Computed values

hydrogen interstitial in melt-quenched amorphous InGaZnO4 (270 K/ps), 168-atom sample no. 8
functional: HISS + transition-state theory with r2SCAN prefactors
remark: a learned potential made the glass; the activation energy is too high, to judge by measurements
trap-limited defect diffusivity at 100 °C as log10(D in cm²/s), E_F at the CBM, trapping in charge state -1: -15.5
trap-limited defect diffusivity at 200 °C as log10(D in cm²/s), E_F at the CBM, trapping in charge state -1: -12.7
trap-limited defect diffusivity at 300 °C as log10(D in cm²/s), E_F at the CBM, trapping in charge state -1: -10.9
trap-limited defect diffusivity at 400 °C as log10(D in cm²/s), E_F at the CBM, trapping in charge state -1: -9.6

H interstitial in 1:2:1 (In:Ga:Zn) amorphous In-Ga-Zn oxide, 171-atom sample no. 5
functional: DD-PBE0 + transition-state theory with r2SCAN prefactors
remark: a learned potential made the glass; the activation energy is too high, to judge by measurements; the highest saddle's energy is only estimated
trap-limited defect diffusivity at 100 °C as log10(D in cm²/s), E_F at the CBM, trapping in charge state -1: -26.4
trap-limited defect diffusivity at 200 °C as log10(D in cm²/s), E_F at the CBM, trapping in charge state -1: -20.9
trap-limited defect diffusivity at 300 °C as log10(D in cm²/s), E_F at the CBM, trapping in charge state -1: -17.3
trap-limited defect diffusivity at 400 °C as log10(D in cm²/s), E_F at the CBM, trapping in charge state -1: -14.8

amorphous indium titanium oxide (In:Ti = 5:1 in atomic ratio) with interstitial hydrogen, 155-atom sample no. 1
functional: DD-PBE0 + transition-state theory with r2SCAN prefactors
remark: a learned potential made the glass; the activation energy is too high, to judge by measurements on In-Ga-Zn oxides; the highest saddle's energy is only estimated
log10(D [cm²/s]) (q = +1, T = 100 °C): -18.9
log10(D [cm²/s]) (q = +1, T = 200 °C): -15.1
log10(D [cm²/s]) (q = +1, T = 300 °C): -12.6
log10(D [cm²/s]) (q = +1, T = 400 °C): -10.9

interstitial H in amorphous Sn-Zn oxide (Sn:Zn = 1:2), 154-atom sample no. 4
functional: HSE06 (relaxed in HSE06) + transition-state theory with r2SCAN prefactors
remark: a learned potential made the glass; the activation energy is too high, to judge by measurements on In-Ga-Zn oxides
log10(D [cm²/s]) (q = +1, T = 100 °C): -15.8
log10(D [cm²/s]) (q = +1, T = 200 °C): -12.9
log10(D [cm²/s]) (q = +1, T = 300 °C): -11.1
log10(D [cm²/s]) (q = +1, T = 400 °C): -9.8

amorphous indium tungsten oxide (In:W = 5:1 in atomic ratio) with interstitial hydrogen, 165-atom sample no. 3
functional: HSE06 (relaxed in HSE06) + transition-state theory with r2SCAN prefactors
remark: a learned potential made the glass; the activation energy is too high, to judge by measurements on In-Ga-Zn oxides
log10(D [cm²/s]) (q = +1, T = 100 °C): -16.7
log10(D [cm²/s]) (q = +1, T = 200 °C): -13.5
log10(D [cm²/s]) (q = +1, T = 300 °C): -11.4
log10(D [cm²/s]) (q = +1, T = 400 °C): -10.0

H interstitial in 1:1:1 (In:Sn:Zn) amorphous In-Sn-Zn oxide, mean over samples
functional: r2SCAN + transition-state theory
remark: a learned potential made the glass; the activation energy is too high, to judge by measurements on In-Ga-Zn oxides
trap-limited defect diffusivity at 100 °C as log10(D in cm²/s), E_F at the CBM, trapping in charge state -1: -18.6
trap-limited defect diffusivity at 200 °C as log10(D in cm²/s), E_F at the CBM, trapping in charge state -1: -15.1
trap-limited defect diffusivity at 300 °C as log10(D in cm²/s), E_F at the CBM, trapping in charge state -1: -12.8
trap-limited defect diffusivity at 400 °C as log10(D in cm²/s), E_F at the CBM, trapping in charge state -1: -11.2